Calculated properties

PBEsol gives InAl3P2As2 (No. 8) a bulk modulus of 74 GPa.
PET-MAD-S 1.6 (machine-learned potential) gives Mg2Ir2Al (No. 71) a bulk modulus of 112 GPa.